Computed values

## Sc5SeS4 (R-3m)
r2SCAN results
spectral reflectance R(λ) at 450 nm: 20 %
spectral reflectance R(λ) at 550 nm: 60 %
spectral reflectance R(λ) at 633 nm: 72 %
spectral reflectance R(λ) at 650 nm: 75 %

## ScRuP (Pnma)
r2SCAN results
spectral reflectance R(λ) at 450 nm: 47 %
spectral reflectance R(λ) at 550 nm: 45 %
spectral reflectance R(λ) at 633 nm: 48 %
spectral reflectance R(λ) at 650 nm: 48 %

## orthorhombic nickel gallium silicide (Ni₄GaSi) (Pmc2₁, #26)
r2SCAN results
spectral reflectance R(λ) at 450 nm: 46 %
spectral reflectance R(λ) at 550 nm: 55 %
spectral reflectance R(λ) at 633 nm: 60 %
spectral reflectance R(λ) at 650 nm: 61 %

## hexagonal intermetallic ZrPtIn (P6̄2c, #190)
r2SCAN results
spectral reflectance R(λ) at 450 nm: 50 %
spectral reflectance R(λ) at 550 nm: 57 %
spectral reflectance R(λ) at 633 nm: 56 %
spectral reflectance R(λ) at 650 nm: 56 %

## CaMg3 (Cmcm)
r2SCAN results
spectral reflectance R(λ) at 450 nm: 76 %
spectral reflectance R(λ) at 550 nm: 82 %
spectral reflectance R(λ) at 633 nm: 82 %
spectral reflectance R(λ) at 650 nm: 82 %

## tetragonal La₂Ir₄Sb₃As (P4̄m2, #115)
r2SCAN results
spectral reflectance R(λ) at 450 nm: 42 %
spectral reflectance R(λ) at 550 nm: 43 %
spectral reflectance R(λ) at 633 nm: 47 %
spectral reflectance R(λ) at 650 nm: 47 %

## monoclinic intermetallic La₄AgAu₃ (Pm, #6)
r2SCAN results
spectral reflectance R(λ) at 450 nm: 45 %
spectral reflectance R(λ) at 550 nm: 58 %
spectral reflectance R(λ) at 633 nm: 62 %
spectral reflectance R(λ) at 650 nm: 62 %

## tetragonal intermetallic TaAu (P4/nmm, #129)
r2SCAN results
spectral reflectance R(λ) at 450 nm: 58 %
spectral reflectance R(λ) at 550 nm: 59 %
spectral reflectance R(λ) at 633 nm: 55 %
spectral reflectance R(λ) at 650 nm: 55 %